{"formula": "a-InGaZnO (In:Ga:Zn = 3:2:1)", "case": "H atom (of a hydroxyl; nearest O at 0.972 and 2.03 Å; its O has In at 2.23 Å (which has 6 O), In at 2.27 Å (6 O), In at 2.27 Å (6 O)) at interstitial H (charge -1; as a hydroxyl; nearest metals In at 2.6 Å, In at 2.6 Å, Ga at 2.7 Å, In at 2.7 Å and Ga at 3.0 Å)", "xc": "r²SCAN", "remark": "such values missed their lab check, which had only other elements; a learned potential made the glass; it may ionize in a larger cell; metals trap two of the electrons, and in HSE06 such forms are almost never as stable as charge +1", "²H quadrupole coupling C_Q (eQV_zz/h) [MHz]": 0.276, "quadrupolar asymmetry": 0.04}
{"formula": "amorphous In-Ga-O with In:Ga = 1:2", "case": "H atom (neighbours Ga at 1.72 Å (which has 4 O), Ga at 1.75 Å (4 O); nearest O at 2.48 and 2.54 Å) at an O vacancy holding one H (charge -1; as H on metal; the missing O was bonded to 1 In and 3 Ga; nearest metals Ga at 1.7 Å, Ga at 1.9 Å, Ga at 2.2 Å, In at 2.5 Å and Ga at 3.4 Å)", "xc": "r²SCAN", "remark": "such values missed their lab check, which had only other elements; a learned potential made the glass; it may ionize in a larger cell; metals trap two of the electrons, and in HSE06 such forms are almost never as stable as charge +1", "²H quadrupole coupling C_Q (eQV_zz/h) [MHz]": 0.082, "quadrupolar asymmetry": 0.04}
{"formula": "low-density amorphous InGaZnO4 (4.75 g/cm³)", "case": "H atom (of a hydroxyl; nearest O at 0.966 and 3.04 Å; its O has Zn at 1.98 Å (which has 4 O), Zn at 2.10 Å (3 O), In at 2.54 Å (6 O)) at interstitial H (charge -1; as a hydroxyl; nearest metals Zn at 2.6 Å, Zn at 2.7 Å, In at 3.0 Å, Ga at 3.5 Å and In at 3.8 Å)", "xc": "LAK on r²SCAN geometries", "remark": "such values missed their lab check, which had only other elements; a learned potential made the glass; the structure isn't a minimum in HSE06; metals trap two of the electrons, and in HSE06 such forms are almost never as stable as charge +1; includes a lasting rearrangement of the glass", "²H quadrupole coupling C_Q (eQV_zz/h) [MHz]": 0.305, "quadrupolar asymmetry": 0.02}
{"formula": "amorphous Ga-Zn-O with Ga:Zn = 1:1", "case": "H atom (neighbours Ga at 1.62 Å (which has 3 O), Ga at 2.10 Å (4 O); nearest O at 2.53 and 2.68 Å) at an O vacancy holding one H (charge +1; as H on metal; the missing O was bonded to 2 Ga and 2 Zn; nearest metals Ga at 1.8 Å, Ga at 2.1 Å, Zn at 2.4 Å, Zn at 2.4 Å and Zn at 3.5 Å)", "xc": "HSE06 on r²SCAN geometries", "remark": "such values missed their lab check, which had only other elements; a learned potential made the glass", "²H quadrupole coupling C_Q (eQV_zz/h) [MHz]": 0.076, "quadrupolar asymmetry": 0.03}